DFT results

| Formula | Symmetry | Case | Method | Isotropic ¹⁷O HFCC [MHz] | Oxygen-17 anisotropic hyperfine constant b, defined by A∥ = a + 2b [MHz] | e²qQ/h for ¹⁷O [MHz] | Voronoi spin population of the atom [electrons] |
|---|---|---|---|---|---|---|---|
| wurtzite ZnO | P63mc | F on O's site next to N on O's site, charge +1, spin 1/2, about Cs symmetry, nucleus: O with 4 Zn at 1.92 to 1.99 Å, 3.24 Å from the atom with the most spin, mean of 2 alike | PBEsol on HSE06 geometries | -0.67 | -3.22 | -0.68 | 0.018 |